DFT results

Calculations on Cs$_{2}$RbGaF$_{6}$ (Fm$\bar{3}$m) with PET-OMAD-S (machine-learned potential) yield a volume of 19.0 Å³ per atom.
Calculations on SbTaC2 (P3m1) with PBE+D3(BJ) yield a formation energy of 0.61 eV per atom.